DFT results

Calculations on trigonal Ce₂S₂Te in P3̄m1 with GGA-PBEsol yield a shear modulus (Hill average) of 27.43 GPa, a Young's modulus (Hill average) of 70.93 GPa, an elastic constant C11 of 90.89 GPa, an elastic constant C12 of 50.56 GPa, an elastic constant C13 of 38.25 GPa and an elastic constant C33 of 80.92 GPa.

With PET-OMat-S (machine-learned potential), we obtain for orthorhombic SrCaCo₂In₈ in Pmm2 a shear modulus (Hill average) of 27.41 GPa, a Young's modulus (Hill average) of 70.19 GPa, a Poisson's ratio (Hill average) of 0.280, a longitudinal speed of sound in a polycrystal of 3.615 km/s, a transverse speed of sound in a polycrystal of 1.998 km/s and an elastic Debye temperature of 231.5 K.

Calculations on ZrMnPt2 in Pmmm with SevenNet-l3i5 (machine-learned potential) (remark: not the ground state) yield a shear modulus (Hill average) of 47.81 GPa, a Young's modulus (Hill average) of 131.9 GPa, a highest zone-centre vibration of the computed cell of 205.8 cm⁻¹, a Poisson's ratio (Hill average) of 0.379, a longitudinal speed of sound in a polycrystal of 4.261 km/s and a transverse speed of sound in a polycrystal of 1.878 km/s.

Calculations on tetragonal Ti₂Co₅NiAl₄ in I4/mmm with PET-OMat-S (machine-learned potential) yield a shear modulus (Hill average) of 73.92 GPa, a Young's modulus (Hill average) of 192.8 GPa, an elastic constant C11 of 294.9 GPa, an elastic constant C12 of 64.68 GPa, an elastic constant C13 of 131.4 GPa and an elastic constant C33 of 229.6 GPa.

Calculations on trigonal HfRuBr₆ in P3̄1m with rev-vdW-DF2 yield a shear modulus (Hill average) of 8.91 GPa, a Young's modulus (Hill average) of 22.07 GPa, an elastic constant C11 of 21.16 GPa, an elastic constant C12 of 5.10 GPa and an elastic constant C13 of 7.11 GPa.

Calculations on rhombohedral ZnH₁₂TeO₉ in R3 with MACE-MPA-0 (machine-learned potential) yield a shear modulus (Hill average) of 15.12 GPa, a Young's modulus (Hill average) of 38.82 GPa, an elastic constant C11 of 73.06 GPa, an elastic constant C12 of 34.94 GPa, an elastic constant C13 of 8.81 GPa and an elastic constant C33 of 40.65 GPa.

With rVV10, we obtain for orthorhombic C₈H₄Cr₂S₈P₂ in Cmce a shear modulus (Hill average) of 2.38 GPa, a Young's modulus (Hill average) of 6.43 GPa and a Poisson's ratio (Hill average) of 0.350.

With MACE-MPA-0 (machine-learned potential), we obtain for hexagonal CsTiI₃ in P6₃/mmc a shear modulus (Hill average) of 6.70 GPa, a Young's modulus (Hill average) of 17.46 GPa, an elastic constant C11 of 23.34 GPa, an elastic constant C12 of 9.50 GPa, an elastic constant C13 of 10.86 GPa and an elastic constant C33 of 24.02 GPa.

With PET-OMAD-S+D3(BJ) (machine-learned potential), we obtain for monoclinic GaAlN₂ in C2/m a shear modulus (Hill average) of 109.1 GPa, a Young's modulus (Hill average) of 257.4 GPa, a Poisson's ratio (Hill average) of 0.180, a longitudinal speed of sound in a polycrystal of 7.864 km/s, a transverse speed of sound in a polycrystal of 4.912 km/s and an elastic Debye temperature of 714.7 K.

With SevenNet-0 (machine-learned potential), we obtain for trigonal CdHg₇S₅Se₃ in P3m1 a shear modulus (Hill average) of 11.70 GPa, a Young's modulus (Hill average) of 32.35 GPa, an elastic constant C11 of 63.15 GPa, an elastic constant C12 of 40.09 GPa, an elastic constant C13 of 33.41 GPa and an elastic constant C33 of 70.54 GPa.

Calculations on tetragonal Ca₄PSe₂Cl in I4/mmm with r²SCAN yield a shear modulus (Hill average) of 32.71 GPa, a Young's modulus (Hill average) of 79.80 GPa, an elastic constant C11 of 116.1 GPa, an elastic constant C12 of 19.94 GPa and an elastic constant C13 of 20.08 GPa.

Calculations on rhombohedral TlGaF₆ in R3̄ with vdW-DF-cx yield a shear modulus (Hill average) of 24.03 GPa, a Young's modulus (Hill average) of 60.53 GPa, an elastic constant C11 of 70.97 GPa, an elastic constant C12 of 15.91 GPa and an elastic constant C13 of 33.49 GPa.

Calculations on orthorhombic Sc₃AsSeS in Imm2 with SevenNet-0 (machine-learned potential) yield a shear modulus (Hill average) of 32.35 GPa, a Young's modulus (Hill average) of 85.57 GPa, a Poisson's ratio (Hill average) of 0.323, a longitudinal speed of sound in a polycrystal of 5.247 km/s, a transverse speed of sound in a polycrystal of 2.685 km/s and an elastic Debye temperature of 331.1 K.

With PET-OMAD-S (machine-learned potential), we obtain for Mg3La4Ge in P4/mmm a shear modulus (Hill average) of 13.82 GPa, a Young's modulus (Hill average) of 37.13 GPa, an elastic constant C11 of 50.78 GPa, an elastic constant C12 of 44.89 GPa, an elastic constant C13 of 33.23 GPa and an elastic constant C33 of 40.78 GPa.

Calculations on tetragonal YCuCoGe₂ in I4̄m2 with MACE-MPA-0 (machine-learned potential) yield a shear modulus (Hill average) of 48.71 GPa, a Young's modulus (Hill average) of 127.1 GPa, an elastic constant C11 of 172.6 GPa, an elastic constant C12 of 65.10 GPa, an elastic constant C13 of 85.39 GPa and an elastic constant C33 of 160.3 GPa.

Calculations on rhombohedral LaZrO₂ in R3̄m with SevenNet-l3i5 (machine-learned potential) yield a shear modulus (Hill average) of 54.73 GPa, a Young's modulus (Hill average) of 149.8 GPa, an elastic constant C11 of 267.4 GPa, an elastic constant C12 of 168.0 GPa, an elastic constant C13 of 143.2 GPa and an elastic constant C33 of 273.1 GPa.